| Formula | Space group | Functional | Volume [Å³/atom] |
|---|---|---|---|
| Al2ZrS5 | C2/m | r²SCAN+rVV10 | 20.2 |
| Al2CoGeMn2 | No. 123 | DFT-r2SCAN | 13.3 |
| As3Au3CuNb | No. 12 | r²SCAN+rVV10 | 17.2 |
| CrV3O6 | Ia-3 | r²SCAN+U | 10.3 |